Computed values

cubic Cu1 Ni1 Te1 (F-43m), -3% biaxial strain in the (001) plane, other dimensions held | DFT (r2SCAN) | near-Fermi-level density of states (DOS, window half-width ≈ 0.2 eV): 0.460 states/eV per atom | average v_F: 6.601 10⁵ m/s | total energy per atom referenced to zero strain: 24.63 meV atom⁻¹ | direction-averaged in-plane stress σ_ip (positive for tension): -8.557 GPa
Ba2Ag (P-3m1) | HISS+SOC | near-Fermi-level density of states (DOS, window half-width ≈ 0.2 eV): 0.960 states/eV per atom | average v_F: 3.843 10⁵ m/s
2H-niobium disulfide (P6_3/mmc), +4.5% shear strain between [1-100] and [0001] | GFN1-xTB (tight binding) | near-Fermi-level density of states (DOS, window half-width ≈ 0.2 eV): 1.076 states/eV per atom | total energy per atom referenced to zero strain: -13.56 meV atom⁻¹ | shearing stress: -0.704 GPa
tetragonal Au1 Pd2 Sn1 (P4/mmm), on the lattice of AuAg2Sn | hybrid DFT (HSE06) | near-Fermi-level density of states (DOS, window half-width ≈ 0.2 eV): 0.415 states/eV per atom | average v_F: 6.397 10⁵ m/s
orthorhombic Al3 Si3 Y2 (Pmmm) | hybrid DFT (HSE06) (remark: doubtful: the k-mesh, or the interpolation on it, may be too coarse) | near-Fermi-level density of states (DOS, window half-width ≈ 0.2 eV): 0.409 states/eV per atom
tetragonal Ga2 Na1 Rb1 Si2 (P4mm) | hybrid DFT (HSE06) (remark: doubtful) | near-Fermi-level density of states (DOS, window half-width ≈ 0.2 eV): 0.075 states/eV per atom
trigonal C4 Si1 Ta1 Zr2 (P3m1), +3% biaxial strain in the (11-20) plane, other dimensions held | SCAN | near-Fermi-level density of states (DOS, window half-width ≈ 0.2 eV): 0.411 states/eV per atom
AlMo4 (I4/m) | DFT (LDA) | near-Fermi-level density of states (DOS, window half-width ≈ 0.2 eV): 0.571 states/eV per atom
rhombohedral Pd1 Te1 Y2 (R-3m) | DFT (r2SCAN) | near-Fermi-level density of states (DOS, window half-width ≈ 0.2 eV): 0.623 states/eV per atom | average v_F: 3.322 10⁵ m/s | Drude ħω_p (rms average over x, y and z): 2.887 eV | ab-plane unscreened plasma frequency: 2.744 eV | c-axis unscreened plasma energy: 3.154 eV | directionally averaged resistivity–mean free path product: 24.23 10⁻¹⁶ Ω m²
Y2TeSe (R3m), -1.5% uniaxial strain along [11-20] | r2SCAN+SOC | near-Fermi-level density of states (DOS, window half-width ≈ 0.2 eV): 0.181 states/eV per atom
cubic Rh1 W3 (Pm-3m), on the lattice of W3Ag | hybrid DFT (HSE06) | near-Fermi-level density of states (DOS, window half-width ≈ 0.2 eV): 0.833 states/eV per atom | average v_F: 6.310 10⁵ m/s
tetragonal La1 Os1 Si3 (I4mm), -1% biaxial strain in the (001) plane | rev-vdW-DF2 | near-Fermi-level density of states (DOS, window half-width ≈ 0.2 eV): 0.378 states/eV per atom | total energy per atom referenced to zero strain: 2.356 meV atom⁻¹ | direction-averaged in-plane stress σ_ip (positive for tension): -2.115 GPa